DFT results

Compound & System & Theory & Remark & Initial-state Zn 1s core-level binding energy shift relative to the Zn average in the defect-free film [eV] & Initial-state Zn 1s core-level binding energy shift relative to the same atom in the defect-free structure [eV] \\
\hline
InGaZnO$_{4}$ (amorphous, low density, 4.75 g/cm³) & Zn atom (bonded to 4 O; 2.38 Å from the defect) at interstitial H (charge -1; as a hydroxyl; nearest metals Zn at 2.4 Å, In at 2.6 Å, In at 2.6 Å, In at 2.9 Å and Zn at 3.2 Å) & r²SCAN & not checked against measurements; a learned potential made the glass; it may ionize in a larger cell; metals trap two of the electrons, and in HSE06 such forms are almost never as stable as charge +1; without the cell's charged background, about 0.2 eV higher per unit of positive charge; with the core hole its sign may differ & -0.31 & -0.34 \\